Simulation summary

According to DD-r2SCAN, Mg on Ge's site in α-quartz GeO2 (P3121) (in its lowest form at each charge) (remark: not checked against measurements) has a lowest principal value of the defect elastic dipole, q = -2, Fermi energy at the valence-band maximum (expansion positive) of 0.0 eV, a second-largest principal value of the elastic dipole tensor Pij at q = -2 with the Fermi level at the valence band edge (positive sign for expansion) of 0.6 eV and a highest principal component of the elastic dipole tensor, P_max (charge state -2, Fermi level at the valence band maximum, positive for expansion of the host) of 3.0 eV.
According to HSE, Sn on Si's site next to a vacancy of Si in 3C-SiC (F-43m) (in the lowest form on its migration path) (remark: not checked against measurements) has a lowest principal value of the defect elastic dipole, q = +1, Fermi energy at the valence-band maximum (expansion positive) of -17.7 eV, a second-largest principal value of the elastic dipole tensor Pij at q = +1 with the Fermi level at the valence band edge (positive sign for expansion) of -6.8 eV and a highest principal component of the elastic dipole tensor, P_max (charge state +1, Fermi level at the valence band maximum, positive for expansion of the host) of 14.9 eV.
At the HSE level, the Y–H complex (Y_Hf–Hᵢ) in monoclinic hafnium oxide (most favourable atomic arrangement for each defect charge) (remark: the supercell may bias an open shell's anisotropy; not checked against measurements) shows a lowest principal value of the defect elastic dipole, q = +1, Fermi energy at the valence-band maximum (expansion positive) of 7.1 eV, a second-largest principal value of the elastic dipole tensor Pij at q = +1 with the Fermi level at the valence band edge (positive sign for expansion) of 11.7 eV and a highest principal component of the elastic dipole tensor, P_max (charge state +1, Fermi level at the valence band maximum, positive for expansion of the host) of 13.8 eV.
At the r²SCAN level, Ga on In's site next to a vacancy of In in bixbyite In2O3 (Ia-3) (in its lowest form at each charge) (remark: not checked against measurements) shows a lowest principal value of the defect elastic dipole, q = -1, Fermi energy at the valence-band maximum (expansion positive) of -15.5 eV, a second-largest principal value of the elastic dipole tensor Pij at q = -1 with the Fermi level at the valence band edge (positive sign for expansion) of -7.6 eV and a highest principal component of the elastic dipole tensor, P_max (charge state -1, Fermi level at the valence band maximum, positive for expansion of the host) of -4.8 eV.
According to r²SCAN, the Ge–C complex (Ge_C–Cᵢ) in cubic diamond (carbon) (most favourable atomic arrangement for each defect charge) has a lowest principal value of the defect elastic dipole, q = +1, Fermi energy at the valence-band maximum (expansion positive) of 41.7 eV, a second-largest principal value of the elastic dipole tensor Pij at q = +1 with the Fermi level at the valence band edge (positive sign for expansion) of 52.0 eV and a highest principal component of the elastic dipole tensor, P_max (charge state +1, Fermi level at the valence band maximum, positive for expansion of the host) of 88.0 eV.
According to HSE, the Al–Ti complex (AlZr–TiHf) in ordered Hf₀.₅Zr₀.₅O₂ (#7) (alloy with ordered site occupancies, energetically preferred defect structure taken separately for each charge) (remark: the supercell may bias an open shell's anisotropy; not checked against measurements) has a lowest principal value of the defect elastic dipole, q = -2, Fermi energy at the valence-band maximum (expansion positive) of -7.3 eV, a second-largest principal value of the elastic dipole tensor Pij at q = -2 with the Fermi level at the valence band edge (positive sign for expansion) of -0.1 eV and a highest principal component of the elastic dipole tensor, P_max (charge state -2, Fermi level at the valence band maximum, positive for expansion of the host) of 4.7 eV.
According to DD-r2SCAN, Mg on Sc's site next to Mg on Sc's site in cubic Sc2O3 (Ia-3) (in its lowest form at each charge) (remark: not checked against measurements) has an algebraically smallest eigenvalue of Pij, the elastic dipole tensor, in the 0 charge state (positive if the crystal expands) of -10.2 eV, an intermediate eigenvalue of the elastic dipole tensor in charge state 0 (positive for lattice expansion) of -1.7 eV and a P1 in the 0 charge state (elastic dipole principal values ordered P1 ≥ P2 ≥ P3, positive for dilatation of the crystal) of 2.6 eV.
According to HSE, Sc on Al's site in rhombohedral LaAlO3 (R-3c) (in its lowest form at each charge) (remark: rough, as the host's stress is far from linear; the supercell may bias an open shell's anisotropy; not checked against measurements) has a lowest principal value of the defect elastic dipole, q = +1, Fermi energy at the valence-band maximum (expansion positive) of 10.0 eV, a second-largest principal value of the elastic dipole tensor Pij at q = +1 with the Fermi level at the valence band edge (positive sign for expansion) of 19.6 eV and a highest principal component of the elastic dipole tensor, P_max (charge state +1, Fermi level at the valence band maximum, positive for expansion of the host) of 20.2 eV.